Calculated properties

We ran PBEsol on HSE06 geometries on titanium-site osmium (Os_Ti) in antiferrodistortive strontium titanate (charge +1, spin 3/2, about C1 symmetry, nucleus: Os with 6 O at 1.93 to 1.96 Å, part of the defect and with the most spin) (remark: transition-metal guests' couplings missed their lab check; some of the distortion may be the host's own; the orbital term is left out, and may be large; the isotropic part lacks core polarization) and found that its dipolar hyperfine coupling constant T of ¹⁸⁹Os (A_∥ = A_iso + 2T) is 0.24 MHz.